DFT results

[DFT-PBEsol] Al2BaHfO6 in R32, rhombohedral, P = 12 GPa: electron effective mass = 0.56 m_e
[DFT-r2SCAN] Fe4N in Pm-3m, cubic: density of states within about 0.2 eV of the Fermi level = 0.564 states/eV per atom, spin polarisation near the Fermi level = -69.25 %, largest spin moment on one atom = 3.056 μB [experiment: ordered moment 3 μB (for Fe, corner site, approximate)]
[HSE06@PBE] Mo3Se12W in Pm, monoclinic (remark: doubtful: the step to a band edge, which was taken from another method's bands, may not hold here): calculated smallest direct gap = 0.845 eV
[r2SCAN+rVV10] MoSe8TaW2 in Pmm2, orthorhombic: calculated band gap = 0.00 eV